{"compound": "tetragonal ZrNbFe2Ir2Ga2", "space_group": "P-4m2", "method": "PBEsol+DMFT", "largest lasting moment of a d shell in the paramagnet [μB]": 0.721, "largest instantaneous moment of a d shell [μB]": 1.824, "mass enhancement of the quasiparticles": 2.090}
{"compound": "CoIrAl2", "space_group": "I4/mmm", "system": "on the lattice of CoNiAl2", "method": "PBEsol+DMFT", "largest lasting moment of a d shell in the paramagnet [μB]": 0.185, "largest instantaneous moment of a d shell [μB]": 1.315, "mass enhancement of the quasiparticles": 1.325}
{"compound": "orthorhombic FePd3Ni2", "space_group": "Cmmm", "method": "PBEsol+DMFT", "largest lasting moment of a d shell in the paramagnet [μB]": 2.926, "largest instantaneous moment of a d shell [μB]": 3.045}
{"compound": "tetragonal SrRhIrGe2", "space_group": "I-4m2", "system": "+1.5% (110) biaxial strain", "method": "PBEsol+DMFT", "largest lasting moment of a d shell in the paramagnet [μB]": 0.040, "largest instantaneous moment of a d shell [μB]": 1.155, "mass enhancement of the quasiparticles": 1.025}
{"compound": "tetragonal Mn4Co2GaSi", "space_group": "P-4m2", "method": "PBEsol+DMFT", "largest lasting moment of a d shell in the paramagnet [μB]": 2.717, "largest instantaneous moment of a d shell [μB]": 3.067}
{"compound": "tetragonal RhSn2", "space_group": "I4/mcm", "system": "+1% (001) biaxial strain", "method": "PBEsol+DMFT", "largest lasting moment of a d shell in the paramagnet [μB]": 0.031, "largest instantaneous moment of a d shell [μB]": 1.161, "mass enhancement of the quasiparticles": 1.063}
{"compound": "tetragonal WCo7", "space_group": "I4/mmm", "method": "PBEsol+DMFT", "largest lasting moment of a d shell in the paramagnet [μB]": 0.724, "largest instantaneous moment of a d shell [μB]": 1.595, "mass enhancement of the quasiparticles": 1.862}
{"compound": "MoPt2-type VPt2", "space_group": "Immm", "method": "PBEsol+DMFT", "largest lasting moment of a d shell in the paramagnet [μB]": 0.288, "largest instantaneous moment of a d shell [μB]": 1.903, "mass enhancement of the quasiparticles": 1.262}
{"compound": "NbSn3Se6Te2", "space_group": "P3m1", "method": "PBEsol+DMFT", "largest lasting moment of a d shell in the paramagnet [μB]": 0.378, "largest instantaneous moment of a d shell [μB]": 1.724, "mass enhancement of the quasiparticles": 1.108}
{"compound": "CrPt2Al4", "space_group": "R-3m", "method": "PBEsol+DMFT", "largest lasting moment of a d shell in the paramagnet [μB]": 3.106, "largest instantaneous moment of a d shell [μB]": 3.399}
{"compound": "triclinic C10H14N4NiO10", "space_group": "P-1", "method": "PBEsol+DMFT", "largest lasting moment of a d shell in the paramagnet [μB]": 1.862, "largest instantaneous moment of a d shell [μB]": 1.903}
{"compound": "tetragonal La3Fe2O3P2", "space_group": "I4/mmm", "system": "sheared by +4.5% between the [100] and [001] axes", "method": "PBEsol+DMFT", "largest lasting moment of a d shell in the paramagnet [μB]": 0.242, "largest instantaneous moment of a d shell [μB]": 1.570, "mass enhancement of the quasiparticles": 1.261}